Compound; Symmetry; Theory; Bulk modulus B0 [GPa]; experiment
W3Ag; P2/m; PET-OMAD-S (machine-learned potential); 257; -
Sn2ZnCdO6; R3, #146; MACE-MPA-0 (machine-learned potential); 129; -
Al7P4As3; R3m; PET-OMat-S (machine-learned potential); 75; -
rocksalt cadmium telluride; -; PBE; 47; bulk modulus = 68.7 GPa (6-coordinate, high-pressure phase)